Computed values

Calculations on an extra Ni atom in amorphous As2Se3 (charge +1, Fermi level at mid-gap, mean over cells' lowest sites) with DFT (r2SCAN) (remark: not checked against measurements; a learned potential made the glass; the guest binds to a flaw of the glass in some cells) yield a formation energy in the Ni-rich limit (bulk Ni reference) of 0.12 eV and an E_sol (ref. free Ni atom) of -4.47 eV.
With DFT (r2SCAN), we obtain for zirconium interstitial in amorphous ZrB2 (largest-void insertion with ionic relaxation, mean of the per-site values) (remark: not checked against measurements; a learned potential made the glass; the glass settled further at some sites) a formation energy in the Zr-rich limit (bulk Zr reference) of 0.58 eV.
With r2SCAN on r2SCAN+rVV10 geometries, we obtain for one HF molecule in amorphous silicon nitride with excess silicon and 13 at.% incorporated H (SiN:H, simulated as Si52N56H16) (min.-energy site, 1 cell, d(center–nearest atom) = 2.29 Å in pristine glass, min. contact d(H···N) = 1.62 Å) (remark: not checked against measurements; the glass is a bond-switching model; for the intact gas, which may also react with the glass) a binding energy of the dissolved species in the host (free gas as zero, negative if bound) of -0.62 eV.
Calculations on interstitial S in ZrSi2 [Cmcm] (most stable site, S taken from H2S with release of H2) with PBEsol on rescaled r2SCAN geometries (remark: not checked against measurements) yield a solution energy without ZPE correction of 3.26 eV and a heat of solution with the ZPE correction calculated in r2SCAN of 3.16 eV.
Calculations on Ag on the Ni site in Ni3Si [Pm-3m, cubic] with PBEsol on r2SCAN geometries (remark: not checked against measurements) yield a solution energy of Ag relative to bulk Ag and bulk Ni of 1.79 eV.
With DFT (r2SCAN), we obtain for manganese interstitial in amorphous HfSiO4 (charge state q = 0, lowest-energy site per supercell, averaged over supercells) (remark: not checked against measurements; a learned potential made the glass) a formation energy in the Mn-rich limit (bulk Mn reference) of 0.94 eV and an E_sol (ref. free Mn atom) of -2.29 eV.
With r2SCAN on r2SCAN+rVV10 geometries, we obtain for one Ar atom in HfAl2O5 in the amorphous state (min.-energy site, 1 cell, d(center–nearest atom) = 2.03 Å in pristine glass, min. contact d(Ar···O) = 2.67 Å) (remark: not checked against measurements; a learned potential made the glass; bonds of the glass change) a binding energy of the dissolved species in the host (free gas as zero, negative if bound) of 1.76 eV.
With HSE06 on r2SCAN geometries, we obtain for rhodium interstitial in amorphous Na2Si2O5 (defect charge -1, EF at mid-gap, mean over cells (lowest-energy site in each)) (remark: not checked against measurements; a learned potential made the glass) an E_sol (ref. free Rh atom) of -0.51 eV.
With RPBE on r2SCAN geometries, we obtain for Cr on the Ni site in NiSi [Pnma, orthorhombic] (remark: not checked against measurements) a solution energy of Cr relative to bulk Cr and bulk Ni of 1.09 eV.
With RPBE on rescaled r2SCAN geometries, we obtain for He at a vacancy trap on the Ti sublattice of Ti2AlC [P6_3/mmc, hexagonal] (He next to 3 Ti, one Al atom moved from its own site to a site of Ti, including the vacancy's formation, He taken from He gas, removed Ti referred to the pure element) (remark: not checked against measurements) a solution energy without ZPE correction of 4.97 eV and a heat of solution with the ZPE correction calculated in r2SCAN of 5.03 eV.
Calculations on rhodium interstitial in amorphous La2O3 (defect charge +3, EF at mid-gap, mean over cells (lowest-energy site in each)) with r2SCAN+rVV10 on r2SCAN geometries (remark: not checked against measurements; a learned potential made the glass; the glass settled further in some cells) yield a formation energy in the Rh-rich limit (bulk Rh reference) of 2.50 eV and an E_sol (ref. free Rh atom) of -3.29 eV.
With DFT (r2SCAN), we obtain for O at a vacancy trap on the Nb sublattice of Nb2N [P-31m, trigonal] (O neighboring 5 Nb and 2 N, vacancy creation included, reference states: O2(g) for added O, elemental niobium for removed Nb) (remark: not checked against measurements) a solution energy without ZPE correction of -0.96 eV and a solution energy E_sol including zero-point energy of -0.92 eV.
Calculations on P at a vacancy trap on the Al sublattice of CoAl [Pm-3m, cubic] (P adjacent to 8 Co and 6 Al, including the cost of creating the vacancy, PH3 as P source with H2 as by-product, elemental reservoir for the removed Al) with DFT (r2SCAN) (remark: not checked against measurements; run without spin, though r2SCAN would give the crystal moments) yield a solution energy without ZPE correction of 1.12 eV and a solution energy E_sol including zero-point energy of 0.93 eV.
With DFT (r2SCAN), we obtain for rhenium interstitial in amorphous Ta36Si14N50 (largest-void insertion with ionic relaxation, mean of the per-site values) (remark: not checked against measurements; a learned potential made the glass; the glass settled further at some sites; an estimate, as the glass settled further at some sites) a formation energy in the Re-rich limit (bulk Re reference) of 1.14 eV.
Calculations on Bi on the Si site in Ti5Si3 [P6_3/mcm, hexagonal] (rich limits from the elemental reference phases or the onset of spontaneous vacancy formation, neglecting secondary compound phases) with PBEsol on r2SCAN geometries (remark: not checked against measurements) yield a dissolution energy of Bi from bulk Bi (Ti-rich) of 0.00 eV and a dissolution energy of Bi from bulk Bi (Si-rich) of 2.24 eV.
Calculations on an extra W atom in amorphous SiO2 of ordinary density, built by bond switching (charge +2, Fermi level at mid-gap, mean over cells' lowest sites) with HSE06 on r2SCAN geometries (remark: not checked against measurements; the glass is a bond-switching model) yield an E_sol (ref. free W atom) of -1.31 eV.
Calculations on Nb on Zr's site in ZrC [Fm-3m] (rich limits set by the pure elements or spontaneous vacancies, ignoring other compounds) with optB86b-vdW on r2SCAN geometries (remark: not checked against measurements) yield a dissolution energy of Nb from bulk Nb (Zr-rich) of -0.32 eV and a dissolution energy of Nb from bulk Nb (C-rich) of -1.51 eV.
With RPBE on r2SCAN geometries, we obtain for Au on the C site in V2AlC [P6_3/mmc, hexagonal] (remark: not checked against measurements) a solution energy of Au relative to bulk Au and diamond of 6.84 eV.
Calculations on Sb on the W site in WC [P-6m2, hexagonal] with PBEsol on r2SCAN geometries (remark: not checked against measurements) yield a solution energy of Sb relative to bulk Sb and bulk W of 6.19 eV.
With RPBE on r2SCAN geometries, we obtain for Ru on the Rh site in RhSi [Pnma, orthorhombic] (rich limits from the elemental reference phases or the onset of spontaneous vacancy formation, neglecting secondary compound phases) (remark: not checked against measurements) a dissolution energy of Ru from bulk Ru (Rh-rich) of 0.49 eV and a dissolution energy of Ru from bulk Ru (Si-rich) of -1.09 eV.
With optB86b-vdW on r2SCAN geometries, we obtain for Ag on the Ta site in Ta4N3 [I4/mmm, tetragonal] (B1-derived structure with ordered vacancies, energetically preferred inequivalent site) (remark: not checked against measurements) a solution energy of Ag relative to bulk Ag and bulk Ta of 2.91 eV.
Calculations on rhodium interstitial in hydrogenated SiCN glass, 21 at.% hydrogen (defect charge +2, EF at mid-gap, mean over cells (lowest-energy site in each)) with DD-PBE0 on r2SCAN geometries (remark: not checked against measurements; the glass is a bond-switching model; the guest binds to a flaw of the glass in some cells; the glass settled further in some cells; charge or spin leaves the guest in some cells; an electronic state is unsure) yield an E_sol (ref. free Rh atom) of -2.34 eV.
Calculations on Fe on the Si site in IrSi [Pnma, orthorhombic] (rich limits from the elemental reference phases or the onset of spontaneous vacancy formation, neglecting secondary compound phases) with DFT (r2SCAN) (remark: not checked against measurements) yield a dissolution energy of Fe from bulk Fe (Ir-rich) of 0.89 eV and a dissolution energy of Fe from bulk Fe (Si-rich) of 2.36 eV.
Calculations on interstitial I in PtAl2 [Fm-3m, cubic] (minimum-energy configuration, I_Pt plus kicked-out Pt, I coordination 8 Al + 1 Pt, off-lattice host Pt, I2(g) as the I reservoir) with RPBE on rescaled r2SCAN geometries (remark: not checked against measurements; the lowest interstitial has a host atom off its site, which may take a high barrier to reach; in the undisturbed crystal it would dissolve less, bind to vacancies much more strongly and perhaps move faster) yield a solution energy without ZPE correction of 2.48 eV and a heat of solution with the ZPE correction calculated in r2SCAN of 2.50 eV.